According to LDA, Ti6Mo3WRh2 (space group I4mm) (remark: doubtful: it includes the strain energy of another functional's geometry) has an energy of mixing ΔE_mix (reference states: Ti₃Mo₂Rh and Ti₃W₂Rh, both in space group P4/mmm) of 1.479 meV/atom.